DFT results

With HSE06 + Boltzmann transport with a constant mean free path, we obtain for tetragonal Nb3Si2 (P4/mbm) (cell and coordinates from the r²SCAN meta-GGA) (remark: not checked against measurements) an orbital MR (B ⊥ I, Bλ = 100 T nm, three-axis average) of 1.8 %, an orbital MR (B ⊥ I, Bλ = 1000 T nm, three-axis average) of 36 %, an ordinary (orbital) longitudinal magnetoresistance averaged over three axes at a field–mean-free-path product of 100 T nm of 0.73 % and an ordinary (orbital) longitudinal magnetoresistance averaged over three axes at a field–mean-free-path product of 1000 T nm of 11 %.

Calculations on hexagonal MgAu2Ga (P6_3/mmc) (cell and coordinates from the r²SCAN meta-GGA) with r2SCAN + Boltzmann transport with a constant mean free path (remark: not checked against measurements) yield an orbital MR (B ⊥ I, Bλ = 100 T nm, three-axis average) of 1.8 %, an orbital MR (B ⊥ I, Bλ = 1000 T nm, three-axis average) of 41 %, an ordinary (orbital) longitudinal magnetoresistance averaged over three axes at a field–mean-free-path product of 100 T nm of 0.74 % and an ordinary (orbital) longitudinal magnetoresistance averaged over three axes at a field–mean-free-path product of 1000 T nm of 14 %.

With PBEsol + Boltzmann transport with a constant mean free path, we obtain for LiIrB (Fddd) (r2SCAN structure, axes a < b < c) (remark: not checked against measurements) an orbital MR (B ⊥ I, Bλ = 100 T nm, three-axis average) of 1.5 %, an orbital MR (B ⊥ I, Bλ = 1000 T nm, three-axis average) of 57 %, an ordinary (orbital) longitudinal magnetoresistance averaged over three axes at a field–mean-free-path product of 100 T nm of 0.46 % and an ordinary (orbital) longitudinal magnetoresistance averaged over three axes at a field–mean-free-path product of 1000 T nm of 7.9 %.

Calculations on tetragonal Hf2Ga (I4/mcm) (cell and coordinates from the r²SCAN meta-GGA) with LAK + Boltzmann transport with a constant mean free path (remark: not checked against measurements) yield an orbital MR (B ⊥ I, Bλ = 100 T nm, three-axis average) of 1.8 %, an orbital MR (B ⊥ I, Bλ = 1000 T nm, three-axis average) of 36 %, an ordinary (orbital) longitudinal magnetoresistance averaged over three axes at a field–mean-free-path product of 100 T nm of 0.85 % and an ordinary (orbital) longitudinal magnetoresistance averaged over three axes at a field–mean-free-path product of 1000 T nm of 16 %.

With r2SCAN + Boltzmann transport with a constant mean free path, we obtain for cubic Pt3Bi2S2 (I2_13) (cell and coordinates from the r²SCAN meta-GGA) (remark: not checked against measurements) an orbital MR (B ⊥ I, Bλ = 100 T nm, three-axis average) of 1.3 %, an orbital MR (B ⊥ I, Bλ = 1000 T nm, three-axis average) of 50 %, an ordinary (orbital) longitudinal magnetoresistance averaged over three axes at a field–mean-free-path product of 100 T nm of 0.66 % and an ordinary (orbital) longitudinal magnetoresistance averaged over three axes at a field–mean-free-path product of 1000 T nm of 22 %.

With r2SCAN with spin–orbit coupling + Boltzmann transport with a constant mean free path, we obtain for Ag3O (P-31m) (r2SCAN structure) (remark: not checked against measurements; it has a gap, or nearly one, in some functional, so may be no metal) an orbital MR (B ⊥ I, Bλ = 100 T nm, three-axis average) of 1.2 %, an orbital MR (B ⊥ I, Bλ = 1000 T nm, three-axis average) of 79 %, an ordinary (orbital) longitudinal magnetoresistance averaged over three axes at a field–mean-free-path product of 100 T nm of 0.50 % and an ordinary (orbital) longitudinal magnetoresistance averaged over three axes at a field–mean-free-path product of 1000 T nm of 20 %.

Calculations on NiAs-type PtBi (P63/mmc) (r2SCAN structure) with r2SCAN with spin–orbit coupling + Boltzmann transport with a constant mean free path (remark: not checked against measurements) yield an orbital MR (B ⊥ I, Bλ = 100 T nm, three-axis average) of 0.90 %, an orbital MR (B ⊥ I, Bλ = 1000 T nm, three-axis average) of 32 %, an ordinary (orbital) longitudinal magnetoresistance averaged over three axes at a field–mean-free-path product of 100 T nm of 0.35 % and an ordinary (orbital) longitudinal magnetoresistance averaged over three axes at a field–mean-free-path product of 1000 T nm of 11 %.

Calculations on trigonal Pd13Tl9 (P-3m1) (cell and coordinates from the r²SCAN meta-GGA) with r2SCAN + Boltzmann transport with a constant mean free path (remark: not checked against measurements) yield an orbital MR (B ⊥ I, Bλ = 100 T nm, three-axis average) of 7.5 %, an orbital MR (B ⊥ I, Bλ = 1000 T nm, three-axis average) of 110 %, an ordinary (orbital) longitudinal magnetoresistance averaged over three axes at a field–mean-free-path product of 100 T nm of 4.1 % and an ordinary (orbital) longitudinal magnetoresistance averaged over three axes at a field–mean-free-path product of 1000 T nm of 41 %.

With r2SCAN with spin–orbit coupling + Boltzmann transport with a constant mean free path, we obtain for A15 Mo3Si (cell and coordinates from the r²SCAN meta-GGA) (remark: not checked against measurements) an orbital MR (B ⊥ I, Bλ = 100 T nm, three-axis average) of 1.6 %, an orbital MR (B ⊥ I, Bλ = 1000 T nm, three-axis average) of 35 %, an ordinary (orbital) longitudinal magnetoresistance averaged over three axes at a field–mean-free-path product of 100 T nm of 0.18 % and an ordinary (orbital) longitudinal magnetoresistance averaged over three axes at a field–mean-free-path product of 1000 T nm of 2.5 %.

Calculations on hexagonal SrIn3 (P6_3/mmc) (cell and coordinates from the r²SCAN meta-GGA) with r2SCAN with spin–orbit coupling + Boltzmann transport with a constant mean free path (remark: not checked against measurements) yield an orbital MR (B ⊥ I, Bλ = 100 T nm, three-axis average) of 3.2 %, an orbital MR (B ⊥ I, Bλ = 1000 T nm, three-axis average) of 83 %, an ordinary (orbital) longitudinal magnetoresistance averaged over three axes at a field–mean-free-path product of 100 T nm of 1.1 % and an ordinary (orbital) longitudinal magnetoresistance averaged over three axes at a field–mean-free-path product of 1000 T nm of 18 %.

Calculations on antiperovskite Sc3SnC (cell and coordinates from the r²SCAN meta-GGA) with r2SCAN + Boltzmann transport with a constant mean free path (remark: not checked against measurements) yield an orbital MR (B ⊥ I, Bλ = 100 T nm, three-axis average) of 0.27 %, an orbital MR (B ⊥ I, Bλ = 1000 T nm, three-axis average) of 13 %, an ordinary (orbital) longitudinal magnetoresistance averaged over three axes at a field–mean-free-path product of 100 T nm of 0.058 % and an ordinary (orbital) longitudinal magnetoresistance averaged over three axes at a field–mean-free-path product of 1000 T nm of 1.6 %.

With r2SCAN with spin–orbit coupling + Boltzmann transport with a constant mean free path, we obtain for hcp Cs (cell and coordinates from the r²SCAN meta-GGA) (remark: not checked against measurements) an orbital MR (B ⊥ I, Bλ = 100 T nm, three-axis average) of 0.89 %, an orbital MR (B ⊥ I, Bλ = 1000 T nm, three-axis average) of 12 %, an ordinary (orbital) longitudinal magnetoresistance averaged over three axes at a field–mean-free-path product of 100 T nm of 0.042 % and an ordinary (orbital) longitudinal magnetoresistance averaged over three axes at a field–mean-free-path product of 1000 T nm of 0.59 %.

With HSE06 + Boltzmann transport with a constant mean free path, we obtain for hexagonal Hf5CuPb3 (P6_3/mcm) (cell and coordinates from the r²SCAN meta-GGA) (remark: not checked against measurements) an orbital MR (B ⊥ I, Bλ = 100 T nm, three-axis average) of 3.6 %, an orbital MR (B ⊥ I, Bλ = 1000 T nm, three-axis average) of 59 %, an ordinary (orbital) longitudinal magnetoresistance averaged over three axes at a field–mean-free-path product of 100 T nm of 1.9 % and an ordinary (orbital) longitudinal magnetoresistance averaged over three axes at a field–mean-free-path product of 1000 T nm of 24 %.

Calculations on tetragonal CaCu4P2 (P4_2/mnm) (cell and coordinates from the r²SCAN meta-GGA) with HSE06 + Boltzmann transport with a constant mean free path (remark: not checked against measurements) yield an orbital MR (B ⊥ I, Bλ = 100 T nm, three-axis average) of 1.4 %, an orbital MR (B ⊥ I, Bλ = 1000 T nm, three-axis average) of 48 %, an ordinary (orbital) longitudinal magnetoresistance averaged over three axes at a field–mean-free-path product of 100 T nm of 0.79 % and an ordinary (orbital) longitudinal magnetoresistance averaged over three axes at a field–mean-free-path product of 1000 T nm of 19 %.

Calculations on hexagonal NbB2 (cell and coordinates from the r²SCAN meta-GGA) with HSE06 + Boltzmann transport with a constant mean free path (remark: not checked against measurements) yield an orbital MR (B ⊥ I, Bλ = 100 T nm, three-axis average) of 1.0 %, an orbital MR (B ⊥ I, Bλ = 1000 T nm, three-axis average) of 24 %, an ordinary (orbital) longitudinal magnetoresistance averaged over three axes at a field–mean-free-path product of 100 T nm of 0.40 % and an ordinary (orbital) longitudinal magnetoresistance averaged over three axes at a field–mean-free-path product of 1000 T nm of 13 %.

Calculations on hexagonal LaTiGe3 (P6_3/mmc) (cell and coordinates from the r²SCAN meta-GGA) with r2SCAN with spin–orbit coupling + Boltzmann transport with a constant mean free path (remark: not checked against measurements) yield an orbital MR (B ⊥ I, Bλ = 100 T nm, three-axis average) of 3.1 %, an orbital MR (B ⊥ I, Bλ = 1000 T nm, three-axis average) of 57 %, an ordinary (orbital) longitudinal magnetoresistance averaged over three axes at a field–mean-free-path product of 100 T nm of 1.4 % and an ordinary (orbital) longitudinal magnetoresistance averaged over three axes at a field–mean-free-path product of 1000 T nm of 20 %.

Calculations on Cu3Au-type ScIr3 (cell and coordinates from the r²SCAN meta-GGA) with r2SCAN + Boltzmann transport with a constant mean free path (remark: not checked against measurements) yield an orbital MR (B ⊥ I, Bλ = 100 T nm, three-axis average) of 1.2 %, an orbital MR (B ⊥ I, Bλ = 1000 T nm, three-axis average) of 33 %, an ordinary (orbital) longitudinal magnetoresistance averaged over three axes at a field–mean-free-path product of 100 T nm of 0.66 % and an ordinary (orbital) longitudinal magnetoresistance averaged over three axes at a field–mean-free-path product of 1000 T nm of 10 %.

Calculations on MgCo6Ge6 (P6/mmm) (r2SCAN structure) with HSE06 + Boltzmann transport with a constant mean free path (remark: not checked against measurements) yield an orbital MR (B ⊥ I, Bλ = 100 T nm, three-axis average) of 1.7 %, an orbital MR (B ⊥ I, Bλ = 1000 T nm, three-axis average) of 35 %, an ordinary (orbital) longitudinal magnetoresistance averaged over three axes at a field–mean-free-path product of 100 T nm of 0.94 % and an ordinary (orbital) longitudinal magnetoresistance averaged over three axes at a field–mean-free-path product of 1000 T nm of 16 %.

With LAK + Boltzmann transport with a constant mean free path, we obtain for Li8Pb3 (R-3m) (r2SCAN structure) (remark: not checked against measurements) an orbital MR (B ⊥ I, Bλ = 100 T nm, three-axis average) of 2.1 %, an orbital MR (B ⊥ I, Bλ = 1000 T nm, three-axis average) of 54 %, an ordinary (orbital) longitudinal magnetoresistance averaged over three axes at a field–mean-free-path product of 100 T nm of 0.70 % and an ordinary (orbital) longitudinal magnetoresistance averaged over three axes at a field–mean-free-path product of 1000 T nm of 25 %.

With HSE06 + Boltzmann transport with a constant mean free path, we obtain for pyrite-type SiP2 (Pa-3) (cell and coordinates from the r²SCAN meta-GGA) (remark: not checked against measurements) an orbital MR (B ⊥ I, Bλ = 100 T nm, three-axis average) of 2.9 %, an orbital MR (B ⊥ I, Bλ = 1000 T nm, three-axis average) of 120 %, an ordinary (orbital) longitudinal magnetoresistance averaged over three axes at a field–mean-free-path product of 100 T nm of 0.51 % and an ordinary (orbital) longitudinal magnetoresistance averaged over three axes at a field–mean-free-path product of 1000 T nm of 6.2 %.

With LAK + Boltzmann transport with a constant mean free path, we obtain for B2 IrAl (Pm-3m) (cell and coordinates from the r²SCAN meta-GGA) (remark: not checked against measurements) an orbital MR (B ⊥ I, Bλ = 100 T nm, three-axis average) of 1.5 %, an orbital MR (B ⊥ I, Bλ = 1000 T nm, three-axis average) of 47 %, an ordinary (orbital) longitudinal magnetoresistance averaged over three axes at a field–mean-free-path product of 100 T nm of 0.17 % and an ordinary (orbital) longitudinal magnetoresistance averaged over three axes at a field–mean-free-path product of 1000 T nm of 2.7 %.

Calculations on SrZnSb2 (Pnma) (r2SCAN structure, axes b < c < a) with PBEsol + Boltzmann transport with a constant mean free path (remark: not checked against measurements; without dispersion, so weakly bound layers or chains may lie too far apart; its Fermi surface is small, so slight doping could change this greatly) yield an orbital MR (B ⊥ I, Bλ = 100 T nm, three-axis average) of 7.7 %, an orbital MR (B ⊥ I, Bλ = 1000 T nm, three-axis average) of 210 %, an ordinary (orbital) longitudinal magnetoresistance averaged over three axes at a field–mean-free-path product of 100 T nm of 1.3 % and an ordinary (orbital) longitudinal magnetoresistance averaged over three axes at a field–mean-free-path product of 1000 T nm of 15 %.

Calculations on orthorhombic SrAuCd (Pnma) (r²SCAN geometry, b < a < c setting) with r2SCAN with spin–orbit coupling + Boltzmann transport with a constant mean free path (remark: not checked against measurements) yield an orbital MR (B ⊥ I, Bλ = 100 T nm, three-axis average) of 2.5 %, an orbital MR (B ⊥ I, Bλ = 1000 T nm, three-axis average) of 57 %, an ordinary (orbital) longitudinal magnetoresistance averaged over three axes at a field–mean-free-path product of 100 T nm of 0.85 % and an ordinary (orbital) longitudinal magnetoresistance averaged over three axes at a field–mean-free-path product of 1000 T nm of 17 %.

With LAK + Boltzmann transport with a constant mean free path, we obtain for orthorhombic YAu (Cmcm) (r2SCAN-optimized geometry with lattice parameters a < c < b) (remark: not checked against measurements) an orbital MR (B ⊥ I, Bλ = 100 T nm, three-axis average) of 1.6 %, an orbital MR (B ⊥ I, Bλ = 1000 T nm, three-axis average) of 44 %, an ordinary (orbital) longitudinal magnetoresistance averaged over three axes at a field–mean-free-path product of 100 T nm of 0.83 % and an ordinary (orbital) longitudinal magnetoresistance averaged over three axes at a field–mean-free-path product of 1000 T nm of 18 %.

Calculations on rhombohedral KZrS2 (R-3m) (cell and coordinates from the r²SCAN meta-GGA) with PBEsol + Boltzmann transport with a constant mean free path (remark: not checked against measurements; the lattice has imaginary phonons at 295 K in one or more functionals) yield an orbital MR (B ⊥ I, Bλ = 100 T nm, three-axis average) of 0.28 %, an orbital MR (B ⊥ I, Bλ = 1000 T nm, three-axis average) of 19 %, an ordinary (orbital) longitudinal magnetoresistance averaged over three axes at a field–mean-free-path product of 100 T nm of 0.089 % and an ordinary (orbital) longitudinal magnetoresistance averaged over three axes at a field–mean-free-path product of 1000 T nm of 6.6 %.

Calculations on ullmannite-type NiSbSe (cell and coordinates from the r²SCAN meta-GGA) with r2SCAN with spin–orbit coupling + Boltzmann transport with a constant mean free path (remark: not checked against measurements) yield an orbital MR (B ⊥ I, Bλ = 100 T nm, three-axis average) of 1.8 %, an orbital MR (B ⊥ I, Bλ = 1000 T nm, three-axis average) of 57 %, an ordinary (orbital) longitudinal magnetoresistance averaged over three axes at a field–mean-free-path product of 100 T nm of 0.79 % and an ordinary (orbital) longitudinal magnetoresistance averaged over three axes at a field–mean-free-path product of 1000 T nm of 19 %.

With LAK + Boltzmann transport with a constant mean free path, we obtain for α-ThSi2-type LaSi2 (I4_1/amd) (cell and coordinates from the r²SCAN meta-GGA) (remark: not checked against measurements) an orbital MR (B ⊥ I, Bλ = 100 T nm, three-axis average) of 2.0 %, an orbital MR (B ⊥ I, Bλ = 1000 T nm, three-axis average) of 38 %, an ordinary (orbital) longitudinal magnetoresistance averaged over three axes at a field–mean-free-path product of 100 T nm of 1.2 % and an ordinary (orbital) longitudinal magnetoresistance averaged over three axes at a field–mean-free-path product of 1000 T nm of 24 %.

With r2SCAN with spin–orbit coupling + Boltzmann transport with a constant mean free path, we obtain for tetragonal SrPd2Si2 (I4/mmm) (cell and coordinates from the r²SCAN meta-GGA) (remark: not checked against measurements) an orbital MR (B ⊥ I, Bλ = 100 T nm, three-axis average) of 1.2 %, an orbital MR (B ⊥ I, Bλ = 1000 T nm, three-axis average) of 32 %, an ordinary (orbital) longitudinal magnetoresistance averaged over three axes at a field–mean-free-path product of 100 T nm of 0.62 % and an ordinary (orbital) longitudinal magnetoresistance averaged over three axes at a field–mean-free-path product of 1000 T nm of 16 %.

Calculations on milotaite (PdSbSe) (cell and coordinates from the r²SCAN meta-GGA) with PBEsol + Boltzmann transport with a constant mean free path (remark: not checked against measurements) yield an orbital MR (B ⊥ I, Bλ = 100 T nm, three-axis average) of 1.8 %, an orbital MR (B ⊥ I, Bλ = 1000 T nm, three-axis average) of 59 %, an ordinary (orbital) longitudinal magnetoresistance averaged over three axes at a field–mean-free-path product of 100 T nm of 0.84 % and an ordinary (orbital) longitudinal magnetoresistance averaged over three axes at a field–mean-free-path product of 1000 T nm of 24 %.

Calculations on orthorhombic La3Sn4 (Cmcm) (r2SCAN-optimized geometry with lattice parameters a < b < c) with r2SCAN + Boltzmann transport with a constant mean free path (remark: not checked against measurements) yield an orbital MR (B ⊥ I, Bλ = 100 T nm, three-axis average) of 2.1 %, an orbital MR (B ⊥ I, Bλ = 1000 T nm, three-axis average) of 48 %, an ordinary (orbital) longitudinal magnetoresistance averaged over three axes at a field–mean-free-path product of 100 T nm of 0.79 % and an ordinary (orbital) longitudinal magnetoresistance averaged over three axes at a field–mean-free-path product of 1000 T nm of 9.4 %.

Calculations on tetragonal SrAu2Si2 (I4/mmm) (cell and coordinates from the r²SCAN meta-GGA) with PBEsol + Boltzmann transport with a constant mean free path (remark: not checked against measurements) yield an orbital MR (B ⊥ I, Bλ = 100 T nm, three-axis average) of 0.86 %, an orbital MR (B ⊥ I, Bλ = 1000 T nm, three-axis average) of 26 %, an ordinary (orbital) longitudinal magnetoresistance averaged over three axes at a field–mean-free-path product of 100 T nm of 0.26 % and an ordinary (orbital) longitudinal magnetoresistance averaged over three axes at a field–mean-free-path product of 1000 T nm of 9.3 %.

With LAK + Boltzmann transport with a constant mean free path, we obtain for tetragonal CaZn2Al2 (I4/mmm) (cell and coordinates from the r²SCAN meta-GGA) (remark: not checked against measurements) an orbital MR (B ⊥ I, Bλ = 100 T nm, three-axis average) of 1.2 %, an orbital MR (B ⊥ I, Bλ = 1000 T nm, three-axis average) of 32 %, an ordinary (orbital) longitudinal magnetoresistance averaged over three axes at a field–mean-free-path product of 100 T nm of 0.64 % and an ordinary (orbital) longitudinal magnetoresistance averaged over three axes at a field–mean-free-path product of 1000 T nm of 13 %.